Ni₂PdO₆ (P3̄1m); r2SCAN+rVV10; volume: 10 Å³ per atom
ScBC3 (Pbam); PBE; density: 3.43 g/cm³; cohesive energy: 7.06 eV/atom; states at Fermi level: 0.15 per eV per atom
LiCr₂O₄ (Pmc2₁); HSE06; band gap by HSE06: 0.88 eV
ZrZnAl2 (I4/mmm); r2SCAN; density: 5.23 g/cm³; energy above competing phases: -20 meV/atom; cohesive energy: 4.10 eV/atom; states at Fermi level: 0.23 per eV per atom
Mn(HCO3)2 (P21/c), double counting: following, kelvin: 600; PBEsol+DMFT at 600 K, paramagnetic; gap of the paramagnet by DMFT: 4.7 eV; paramagnet's largest lasting local moment along one axis by DMFT: 4.9 μB; largest instantaneous local moment along one axis by DMFT: 4.86 μB
Mg5Ir2Pt (I41/amd); r2SCAN; formation energy: -0.5 eV per atom
La2Mn2O3Se2 (I4/mmm); r2SCAN; volume: 18 Å³ per atom
Ti7Fe9Al2 (R-3m); r2SCAN; net magnetic moment: 0.6 μB per atom
Rb₂HgF₄ (I4/mmm); r2SCAN; volume: 21 Å³ per atom
LuTeF₇ (P42₁2); r2SCAN+D4; computed least direct gap: 5.89 eV
Sc₂O₂S (P6₃/mmc); G0W0@r2SCAN; least direct gap by G0W0 from r2SCAN: 4.33 eV; excess of the least direct gap over the band gap by G0W0 from r2SCAN: 0.46 eV
Cs₂MnO₃ (I2₁2₁2₁); r2SCAN+U; density: 5.24 g/cm³